First-principles data

| crystal | space group | system | theory | lattice constant a [Å] | lattice constant c [Å] | density [g/cm³] | mean distance to the nearest neighbour [Å] | shortest distance from In to its first shell of neighbours [Å] | longest distance from In to its first shell of neighbours [Å] |
|---|---|---|---|---|---|---|---|---|---|
| Ga$_{2}$In$_{2}$Sb$_{3}$P | No. 160 | +1.5% uniaxial strain along [11-20] | DFT-PBE | 4.440 | 42.98 | 5.136 | 2.628 | 2.661 | 2.887 |